Relaxed structures from a DFT study of these cases:
- a Si vacancy with added H near the interface of nitrided SiO2 on 4H-SiC(11-20)
- a Si vacancy near the interface of nitrided SiO2 on 4H-SiC(11-20)

They can include metastable forms and reference structures, such as a clean host or a free molecule. Learned potentials proposed many of the starting structures, and made any amorphous part.

A periodic cell (C68H5N12O60Si106, charge +1, net moment 2 μB), relaxed in r2SCAN:
251
Lattice="10.6618 0 0 0 10.0772 0 0.2082 1.0451 27.3764" pbc="T T T"
Si 2.633 0.172 0.602
C 2.722 2.135 0.571
Si 0.946 2.886 0.642
Si 8.014 0.415 0.72
Si 9.94 5.391 0.675
Si 6.195 7.823 0.716
C 6.301 9.697 0.714
Si 6.263 2.862 0.796
Si 4.582 5.293 0.783
Si 0.931 7.845 0.777
N 7.849 2.162 0.927
N 0.867 4.649 0.859
N 6.206 4.613 0.912
N 4.62 7.045 0.916
N 10.004 7.141 0.908
N 1.002 9.609 0.862
C 0.04 2.135 2.146
C 8.929 4.676 2.133
C 3.616 9.665 2.142
Si 0.073 0.246 2.179
Si 5.374 0.27 2.213
Si 3.579 2.75 2.21
Si 8.909 2.786 2.188
C 3.576 4.648 2.229
Si 1.812 5.28 2.208
Si 7.16 5.293 2.208
C 1.868 7.16 2.233
C 7.199 7.18 2.166
Si 3.64 7.759 2.214
Si 8.974 7.807 2.187
C 8.959 9.71 2.161
C 5.345 2.154 2.264
Si 2.717 0.226 3.721
Si 8.068 0.257 3.745
C 2.693 2.125 3.743
Si 0.916 2.759 3.732
Si 9.817 5.292 3.734
Si 6.293 7.806 3.743
C 8.063 2.159 3.77
Si 6.27 2.774 3.778
C 0.93 4.652 3.76
C 6.281 4.668 3.776
Si 4.489 5.281 3.768
C 4.511 7.182 3.777
C 9.823 7.194 3.766
Si 0.951 7.801 3.764
C 0.935 9.694 3.757
C 6.284 9.698 3.752
Si 0.058 0.248 5.297
Si 5.392 0.247 5.295
C 0.051 2.142 5.295
C 5.383 2.142 5.315
Si 3.599 2.758 5.286
Si 8.939 2.77 5.305
C 3.601 4.647 5.303
C 8.937 4.66 5.292
Si 1.822 5.281 5.293
Si 7.161 5.291 5.303
C 1.833 7.179 5.304
C 7.168 7.186 5.296
Si 3.613 7.803 5.295
Si 8.943 7.808 5.302
C 3.612 9.693 5.285
C 8.941 9.698 5.302
C 2.72 2.14 6.842
Si 0.942 2.765 6.83
Si 6.274 2.768 6.844
C 0.94 4.653 6.84
Si 4.494 5.283 6.831
Si 9.829 5.29 6.831
C 4.493 7.18 6.837
Si 0.941 7.805 6.833
Si 6.271 7.804 6.827
Si 2.721 10.325 6.829
Si 8.056 10.33 6.844
C 8.052 2.147 6.858
C 6.274 4.657 6.85
C 9.826 7.185 6.851
C 0.944 9.694 6.852
C 6.276 9.694 6.856
C 5.389 2.142 8.394
C 10.722 2.142 8.384
Si 3.609 2.766 8.379
Si 8.946 2.769 8.389
C 3.608 4.652 8.373
C 8.944 4.658 8.384
Si 1.828 5.285 8.368
Si 7.168 5.286 8.378
C 1.818 7.182 8.375
C 7.163 7.183 8.369
Si 3.599 7.802 8.36
Si 8.935 7.807 8.384
C 3.608 9.694 8.389
C 8.944 9.697 8.401
Si 5.385 10.33 8.387
Si 10.723 10.328 8.393
C 2.726 2.141 9.94
Si 0.944 2.764 9.921
Si 6.285 2.77 9.919
C 0.946 4.654 9.915
C 6.284 4.652 9.927
Si 4.507 5.281 9.894
Si 9.827 5.289 9.922
C 4.503 7.18 9.882
Si 0.928 7.802 9.911
Si 6.27 7.798 9.892
Si 2.73 10.329 9.931
Si 8.069 10.335 9.938
C 8.062 2.148 9.951
C 9.79 7.188 9.951
C 0.943 9.692 9.964
C 6.295 9.692 9.966
C 3.644 4.657 11.438
Si 1.854 5.278 11.434
C 1.848 7.186 11.41
Si 3.627 7.799 11.403
Si 5.387 10.362 11.436
C 10.73 2.139 11.475
C 5.414 2.155 11.482
Si 3.611 2.774 11.476
Si 8.953 2.77 11.493
C 8.951 4.66 11.479
Si 7.166 5.261 11.473
C 7.072 7.171 11.501
Si 8.918 7.806 11.517
C 3.648 9.701 11.501
C 8.903 9.703 11.521
Si 10.732 10.32 11.521
C 6.039 7.583 12.458
C 4.691 7.171 12.869
Si 0.937 2.744 13.032
Si 6.298 2.798 13.038
C 0.975 4.647 12.992
Si 4.541 5.272 12.979
Si 9.882 5.298 12.99
C 9.912 7.19 13.01
Si 1.045 7.8 12.984
Si 2.759 10.356 13.048
C 2.715 2.159 13.067
C 8.073 2.164 13.098
C 6.326 4.672 13.065
C 0.993 9.688 13.116
Si 8.141 10.369 13.089
O 6.383 10.072 13.151
N 2.16 7.115 14.18
N 10.629 2.027 14.349
N 5.285 2.196 14.346
N 3.562 4.644 14.307
Si 1.968 5.389 14.406
Si 3.751 7.815 14.38
N 9.02 9.61 14.415
Si 3.679 2.904 14.498
Si 9.058 7.822 14.547
C 3.795 9.686 14.465
Si 9.066 2.802 14.59
C 9.078 4.688 14.592
Si 7.305 5.342 14.573
Si 10.656 10.363 14.594
Si 5.462 10.552 14.605
N 7.516 7.065 14.665
H 6.68 7.605 14.829
H 3.286 9.941 15.41
O 1.04 5.152 15.737
H 8.484 2.287 15.849
O 6.444 4.824 15.838
O 9.937 7.16 15.775
O 4.395 7.262 15.763
Si 10.109 5.524 15.946
O 3.119 2.547 15.99
O 0.532 9.931 16.074
Si 6.351 10.116 16.83
O 4.124 4.699 17.146
Si 5.716 5.041 17.254
Si 4.684 7.615 17.324
O 7.727 9.434 17.346
Si 3.295 3.337 17.42
O 9.591 5.046 17.393
O 5.154 9.163 17.384
O 6.342 1.504 17.492
O 5.849 6.574 17.748
Si 0.534 10.003 17.714
O 0.333 1.464 18.128
O 1.861 3.581 18.084
O 6.361 4.006 18.297
O 3.398 7.407 18.268
O 1.952 9.517 18.312
O 10.021 9.132 18.412
O 4.181 2.47 18.466
Si 5.794 2.528 18.617
Si 8.455 9.289 18.808
Si 0.912 2.665 19.03
Si 9.882 5.032 18.987
O 0.447 6.051 19.281
Si 2.781 8.514 19.282
O 10.298 3.548 19.467
O 7.854 8.011 19.596
O 8.225 10.566 19.786
O 8.611 5.52 19.863
O 4.057 9.211 19.989
O 6.256 2.195 20.099
O 1.789 2.153 20.275
O 1.83 7.898 20.436
Si 0.653 6.828 20.694
Si 8.412 6.927 20.668
Si 7.216 1.156 20.877
O 9.884 7.485 21.112
Si 4.603 9.734 21.423
O 6.193 10.096 21.44
O 3.757 0.992 21.713
Si 2.371 1.8 21.729
O 1.007 5.764 21.862
O 8.068 1.978 21.988
O 7.462 6.701 21.952
O 1.207 0.943 22.47
O 4.306 8.584 22.517
O 2.711 3.114 22.618
O 9.713 4.104 22.598
O 7.04 4.256 22.817
Si 8.336 3.277 22.943
Si 0.19 5.161 23.128
Si 6.862 5.826 23.208
O 5.319 6.31 23.497
Si 4.938 7.876 23.823
O 10.191 6.358 23.962
O 6.386 8.527 24.062
Si 1.023 10.843 24.068
Si 2.34 3.381 24.172
O 1.243 4.549 24.178
O 10.129 10.733 24.421
O 8.545 2.772 24.477
O 1.897 9.586 24.543
O 7.702 5.985 24.597
O 1.645 2.067 24.809
O 8.884 8.255 25.042
O 7.553 10.519 25.01
O 3.608 3.741 25.092
Si 9.097 6.655 25.094
O 3.999 8.211 25.117
Si 8.877 1.347 25.161
Si 7.429 8.931 25.198
Si 2.852 9.164 25.773
Si 4.044 3.996 26.622
O 9.523 6.127 26.572
O 6.912 8.403 26.632
O 3.394 10.484 26.623
O 9.148 1.365 26.754
O 5.595 3.478 26.846
H 0.408 3.618 26.786
O 1.894 8.363 26.81
O 4.11 5.625 26.852
H 5.962 11.089 27.203

A periodic cell (C68H5N12O60Si106, charge +3), relaxed in r2SCAN:
251
Lattice="10.6618 0 0 0 10.0772 0 0.2082 1.0451 27.3764" pbc="T T T"
Si 2.637 0.17 0.589
C 2.729 2.127 0.561
Si 0.955 2.876 0.624
Si 8.022 0.394 0.715
Si 9.956 5.383 0.663
Si 6.198 7.813 0.699
C 6.308 9.684 0.703
Si 6.273 2.848 0.769
Si 4.593 5.282 0.766
Si 0.938 7.84 0.761
N 7.857 2.144 0.911
N 0.879 4.638 0.852
N 6.215 4.599 0.897
N 4.629 7.031 0.916
N 10.015 7.131 0.902
N 1.01 9.601 0.858
C 0.047 2.122 2.134
C 8.94 4.661 2.12
C 3.623 9.653 2.132
Si 0.078 0.235 2.162
Si 5.379 0.258 2.191
C 5.353 2.14 2.245
Si 3.588 2.738 2.189
Si 8.919 2.772 2.162
C 3.588 4.635 2.22
Si 1.825 5.268 2.189
Si 7.172 5.279 2.183
C 1.878 7.148 2.221
C 7.209 7.166 2.153
Si 3.648 7.748 2.2
Si 8.983 7.794 2.168
C 8.966 9.694 2.159
Si 2.724 0.211 3.7
Si 8.075 0.24 3.721
C 2.701 2.11 3.731
Si 0.926 2.744 3.709
Si 6.278 2.758 3.749
C 0.941 4.636 3.749
Si 4.5 5.266 3.748
Si 9.829 5.274 3.707
C 9.837 7.174 3.75
Si 0.963 7.786 3.742
Si 6.303 7.79 3.718
C 0.944 9.678 3.746
C 6.292 9.681 3.735
C 8.07 2.141 3.751
C 6.29 4.651 3.758
C 4.524 7.167 3.773
Si 0.067 0.231 5.272
Si 5.397 0.23 5.259
C 0.058 2.123 5.281
C 5.387 2.122 5.293
Si 3.607 2.741 5.262
Si 8.948 2.75 5.272
C 3.611 4.63 5.295
C 8.947 4.639 5.272
Si 1.835 5.262 5.269
Si 7.173 5.269 5.27
C 1.851 7.16 5.294
C 7.185 7.164 5.282
Si 3.625 7.788 5.279
Si 8.96 7.79 5.267
C 3.62 9.675 5.276
C 8.951 9.677 5.284
C 2.725 2.122 6.832
C 8.054 2.121 6.831
Si 0.949 2.746 6.803
Si 6.278 2.743 6.807
C 0.952 4.634 6.829
C 6.28 4.631 6.824
Si 4.504 5.261 6.812
Si 9.843 5.264 6.792
C 4.515 7.16 6.845
C 9.853 7.159 6.819
Si 0.966 7.787 6.808
Si 6.283 7.79 6.788
C 0.954 9.673 6.84
C 6.283 9.672 6.829
Si 2.727 10.308 6.804
Si 8.061 10.308 6.802
Si 8.946 2.738 8.345
Si 7.179 5.248 8.325
Si 1.841 5.261 8.347
Si 8.973 7.785 8.322
Si 5.384 10.3 8.338
C 5.386 2.116 8.368
C 10.721 2.12 8.367
Si 3.606 2.747 8.358
C 3.618 4.636 8.373
C 8.949 4.626 8.355
C 7.2 7.144 8.351
C 1.859 7.159 8.371
Si 3.627 7.793 8.355
C 3.612 9.677 8.384
C 8.949 9.669 8.37
Si 0.064 10.308 8.36
Si 6.288 7.785 9.803
C 2.715 2.135 9.934
C 8.045 2.111 9.91
Si 0.934 2.743 9.894
Si 6.269 2.723 9.886
C 0.953 4.632 9.907
C 6.277 4.637 9.884
Si 9.846 5.245 9.866
Si 4.498 5.263 9.893
C 9.861 7.142 9.872
Si 0.989 7.791 9.889
C 6.29 9.645 9.928
C 0.94 9.675 9.943
Si 2.717 10.318 9.909
Si 8.057 10.301 9.881
C 4.548 7.161 9.954
C 5.382 2.098 11.439
Si 8.91 2.717 11.442
C 8.936 4.631 11.436
Si 7.175 5.227 11.379
Si 1.838 5.265 11.43
C 1.878 7.177 11.442
Si 8.989 7.755 11.358
Si 5.364 10.256 11.439
C 10.692 2.118 11.454
Si 3.589 2.762 11.471
C 3.634 4.681 11.462
Si 3.674 7.826 11.48
C 8.904 9.638 11.464
C 3.584 9.697 11.484
Si 10.713 10.299 11.478
C 9.842 7.168 12.939
C 7.98 2.082 13.03
Si 0.883 2.738 13.009
Si 6.23 2.752 12.96
C 0.924 4.638 12.987
C 6.26 4.671 12.962
Si 4.502 5.329 13.02
Si 9.832 5.261 12.955
Si 1.01 7.798 12.974
C 6.24 9.473 13.03
Si 7.984 10.266 12.955
Si 2.695 10.356 13.031
C 2.656 2.159 13.063
C 4.744 7.284 13.098
C 0.921 9.68 13.106
C 6.099 7.953 13.355
N 7.117 7.288 14.019
N 2.062 7.118 14.213
N 10.551 2.034 14.334
N 5.226 2.14 14.259
N 3.496 4.655 14.318
Si 8.843 7.792 14.344
Si 1.872 5.387 14.425
Si 7.149 5.387 14.402
N 8.948 9.607 14.422
Si 5.316 10.463 14.439
Si 8.946 2.766 14.531
Si 3.634 2.895 14.498
C 8.922 4.691 14.519
C 3.62 9.72 14.532
Si 3.597 7.864 14.552
Si 10.681 10.39 14.607
H 8.401 9.869 15.258
H 3.109 10.076 15.438
O 6.389 10.111 15.591
O 0.832 5.267 15.696
O 9.381 7.103 15.704
H 8.376 2.257 15.797
O 6.38 5.112 15.764
Si 9.882 5.514 15.931
O 4.194 7.34 15.942
O 3.153 2.553 16.017
O 0.412 9.906 16.102
O 4.13 4.727 17.116
Si 5.705 5.108 17.243
Si 6.374 10.049 17.212
O 9.471 5.082 17.408
Si 3.32 3.365 17.454
Si 4.61 7.626 17.494
O 5.104 9.16 17.613
O 7.778 9.386 17.577
O 6.365 1.466 17.73
O 5.823 6.608 17.811
Si 0.528 10.006 17.774
O 0.369 1.486 18.098
O 1.866 3.61 18.065
O 6.425 4.02 18.167
O 1.958 9.473 18.275
O 4.22 2.573 18.54
O 3.373 7.357 18.47
O 10.063 9.156 18.563
Si 5.834 2.615 18.722
Si 0.915 2.696 19.025
Si 9.824 5.052 19.011
Si 8.514 9.3 19.036
O 0.383 6.079 19.301
O 10.276 3.56 19.42
Si 2.718 8.533 19.381
O 7.848 8.037 19.771
O 8.558 5.515 19.901
O 8.257 10.622 19.928
O 3.949 9.306 20.063
O 6.346 2.38 20.204
O 1.787 2.175 20.262
O 1.732 7.943 20.504
Si 0.614 6.809 20.748
Si 8.382 6.886 20.781
Si 7.211 1.238 20.978
O 9.853 7.433 21.215
O 6.139 10.18 21.426
Si 4.557 9.801 21.484
Si 2.336 1.851 21.746
O 3.741 1.072 21.792
O 1.001 5.72 21.876
O 7.417 6.648 22.031
O 8.06 1.977 22.13
O 1.177 0.967 22.456
O 4.3 8.615 22.541
O 2.629 3.186 22.61
O 9.683 4.117 22.645
O 7 4.231 22.938
Si 8.324 3.294 23.057
Si 10.836 5.163 23.166
Si 6.817 5.804 23.303
O 5.283 6.316 23.56
Si 4.937 7.896 23.843
O 10.166 6.38 23.958
O 6.394 8.542 24.047
Si 1.013 10.849 24.058
Si 2.309 3.404 24.185
O 1.213 4.573 24.242
O 10.123 10.726 24.416
O 1.902 9.597 24.522
O 8.579 2.8 24.584
O 7.679 5.998 24.669
O 1.633 2.072 24.802
O 7.552 10.534 25.03
O 3.603 3.738 25.08
Si 9.091 6.671 25.108
O 4.01 8.232 25.138
O 8.888 8.271 25.055
Si 8.893 1.338 25.19
Si 7.43 8.942 25.192
Si 2.847 9.178 25.76
Si 4.05 3.988 26.603
O 9.537 6.123 26.571
O 6.902 8.391 26.617
O 3.394 10.492 26.615
O 9.185 1.311 26.78
O 5.6 3.465 26.828
H 0.408 3.606 26.776
O 4.114 5.615 26.843
O 1.895 8.367 26.795
H 5.976 11.077 27.188

A periodic cell (C68H5N12O60Si106, charge +3), relaxed in r2SCAN:
251
Lattice="10.6618 0 0 0 10.0772 0 0.2082 1.0451 27.3764" pbc="T T T"
Si 2.636 0.169 0.59
C 2.728 2.125 0.561
Si 0.954 2.874 0.625
Si 8.021 0.391 0.717
Si 9.957 5.382 0.668
Si 6.197 7.811 0.699
C 6.307 9.682 0.703
Si 6.273 2.846 0.77
Si 4.592 5.279 0.766
Si 0.938 7.839 0.761
N 7.857 2.142 0.91
N 0.879 4.636 0.853
N 6.215 4.597 0.896
N 4.627 7.029 0.914
N 10.015 7.13 0.902
N 1.009 9.6 0.857
C 0.047 2.12 2.134
C 8.94 4.659 2.121
C 3.622 9.651 2.132
Si 0.077 0.233 2.163
Si 5.378 0.256 2.191
C 5.352 2.138 2.245
Si 3.587 2.736 2.191
Si 8.918 2.77 2.162
C 3.587 4.633 2.22
Si 1.825 5.266 2.191
Si 7.171 5.277 2.183
C 1.878 7.146 2.22
C 7.208 7.164 2.152
Si 3.647 7.746 2.2
Si 8.982 7.792 2.169
C 8.966 9.692 2.159
Si 2.723 0.209 3.701
Si 8.074 0.239 3.721
C 2.7 2.108 3.731
Si 0.925 2.742 3.71
Si 6.277 2.756 3.749
C 0.94 4.634 3.749
Si 4.5 5.264 3.748
Si 9.828 5.272 3.708
C 9.836 7.172 3.749
Si 0.962 7.784 3.742
Si 6.302 7.788 3.718
C 0.944 9.676 3.746
C 6.291 9.679 3.734
C 8.069 2.139 3.75
C 6.289 4.649 3.757
C 4.523 7.165 3.772
Si 0.066 0.228 5.271
Si 5.396 0.227 5.26
C 0.057 2.121 5.281
C 5.386 2.12 5.293
Si 3.605 2.738 5.263
Si 8.947 2.748 5.272
C 3.61 4.628 5.295
C 8.945 4.637 5.272
Si 1.834 5.26 5.27
Si 7.172 5.267 5.27
C 1.85 7.157 5.293
C 7.184 7.162 5.281
Si 3.624 7.786 5.279
Si 8.959 7.788 5.267
C 3.619 9.673 5.276
C 8.951 9.675 5.281
C 2.723 2.12 6.833
C 8.053 2.12 6.829
Si 0.947 2.743 6.805
Si 6.277 2.741 6.807
C 0.951 4.632 6.829
C 6.278 4.629 6.824
Si 4.502 5.259 6.813
Si 9.841 5.263 6.793
C 4.514 7.158 6.844
C 9.852 7.157 6.818
Si 0.965 7.784 6.807
Si 6.282 7.788 6.788
C 0.953 9.671 6.838
C 6.282 9.67 6.828
Si 2.726 10.306 6.806
Si 8.06 10.306 6.799
Si 8.945 2.737 8.344
Si 7.177 5.247 8.325
Si 1.839 5.259 8.348
Si 8.972 7.784 8.32
Si 5.383 10.297 8.339
C 5.385 2.114 8.369
C 10.719 2.119 8.368
Si 3.605 2.744 8.361
C 3.615 4.634 8.373
C 8.948 4.625 8.354
C 7.198 7.142 8.35
C 1.858 7.156 8.369
Si 3.626 7.791 8.355
C 3.611 9.675 8.386
C 8.948 9.667 8.361
Si 0.063 10.306 8.359
Si 6.29 7.779 9.809
C 2.713 2.133 9.937
C 8.043 2.111 9.907
Si 0.932 2.74 9.898
Si 6.268 2.722 9.886
C 0.951 4.63 9.908
C 6.273 4.635 9.883
Si 9.844 5.244 9.866
Si 4.495 5.26 9.894
C 9.861 7.14 9.868
Si 0.988 7.789 9.887
C 6.289 9.642 9.928
C 0.941 9.674 9.942
Si 2.716 10.316 9.913
Si 8.058 10.301 9.871
C 4.545 7.159 9.952
C 5.377 2.099 11.441
Si 8.91 2.718 11.441
C 8.934 4.633 11.435
Si 7.173 5.232 11.376
Si 1.833 5.262 11.433
C 1.874 7.175 11.443
Si 9.004 7.762 11.358
C 8.908 9.639 11.435
Si 5.363 10.257 11.435
C 10.693 2.115 11.458
Si 3.584 2.76 11.475
C 3.629 4.678 11.464
Si 3.668 7.825 11.476
C 3.581 9.696 11.493
Si 10.717 10.295 11.48
C 9.833 7.171 12.944
C 7.98 2.084 13.02
Si 0.871 2.727 13.027
Si 6.24 2.754 12.952
C 0.918 4.632 12.991
C 6.258 4.672 12.964
Si 4.499 5.324 13.018
Si 9.828 5.269 12.956
Si 0.997 7.802 12.973
C 6.248 9.482 13.027
Si 8.024 10.255 12.95
Si 2.686 10.352 13.048
C 2.656 2.154 13.077
C 4.742 7.281 13.09
C 0.91 9.681 13.123
C 6.098 7.946 13.354
N 7.111 7.294 14.017
N 2.06 7.117 14.206
N 10.528 2.029 14.343
N 5.243 2.128 14.27
N 3.496 4.652 14.322
Si 1.866 5.387 14.423
Si 7.154 5.4 14.397
Si 8.842 7.863 14.351
N 8.884 9.627 14.404
Si 5.33 10.464 14.39
Si 8.935 2.773 14.527
Si 3.636 2.893 14.505
C 8.918 4.7 14.518
Si 3.596 7.85 14.535
C 3.65 9.712 14.557
Si 10.571 10.365 14.616
H 7.524 9.957 15.256
H 3.132 10.071 15.457
O 6.528 10.113 15.587
O 0.826 5.281 15.696
O 9.373 7.123 15.696
H 8.341 2.287 15.792
O 6.379 5.126 15.762
Si 9.874 5.539 15.922
O 4.187 7.3 15.92
O 3.179 2.553 16.031
O 0.381 9.894 16.104
O 4.133 4.741 17.129
Si 5.708 5.126 17.237
Si 6.379 10.048 17.279
O 9.468 5.113 17.407
Si 3.321 3.377 17.461
Si 4.591 7.621 17.459
O 5.065 9.18 17.496
O 7.749 9.363 17.65
O 6.328 1.481 17.71
O 5.82 6.632 17.804
Si 0.511 10.005 17.762
O 0.355 1.485 18.098
O 1.861 3.609 18.061
O 6.431 4.036 18.162
O 1.947 9.483 18.275
O 3.365 7.371 18.447
O 4.219 2.599 18.563
O 10.062 9.155 18.582
Si 5.831 2.642 18.728
Si 0.903 2.698 19.017
Si 9.827 5.066 19.005
Si 8.53 9.297 19.089
O 0.394 6.082 19.307
O 10.267 3.568 19.405
Si 2.716 8.543 19.371
O 7.85 8.048 19.828
O 8.567 5.526 19.907
O 3.971 9.302 20.035
O 8.272 10.635 19.951
O 6.368 2.39 20.195
O 1.772 2.184 20.26
O 1.749 7.943 20.505
Si 0.63 6.808 20.754
Si 8.398 6.882 20.81
Si 7.216 1.249 20.991
O 9.871 7.434 21.228
O 6.134 10.194 21.417
Si 4.555 9.801 21.469
Si 2.324 1.851 21.741
O 3.725 1.063 21.769
O 1.011 5.718 21.883
O 8.055 1.983 22.148
O 7.436 6.638 22.058
O 1.168 0.968 22.454
O 4.305 8.612 22.526
O 2.63 3.18 22.611
O 9.681 4.122 22.65
O 6.995 4.229 22.957
Si 8.325 3.3 23.074
Si 0.176 5.165 23.172
Si 6.816 5.801 23.323
O 5.282 6.319 23.563
Si 4.936 7.901 23.837
O 10.163 6.379 23.963
O 6.393 8.548 24.041
Si 1.009 10.848 24.057
Si 2.31 3.401 24.186
O 1.215 4.571 24.244
O 10.119 10.725 24.416
O 1.9 9.596 24.518
O 8.587 2.804 24.597
O 7.676 5.996 24.688
O 1.63 2.07 24.801
O 7.551 10.537 25.029
O 3.604 3.733 25.079
Si 9.09 6.672 25.115
O 4.007 8.239 25.128
O 8.884 8.272 25.053
Si 8.894 1.336 25.196
Si 7.427 8.945 25.191
Si 2.844 9.18 25.758
Si 4.049 3.985 26.605
O 9.54 6.123 26.575
O 6.896 8.393 26.613
O 3.392 10.493 26.612
O 9.186 1.304 26.784
O 5.599 3.463 26.827
H 0.408 3.605 26.776
O 4.114 5.613 26.842
O 1.894 8.367 26.792
H 5.976 11.076 27.188
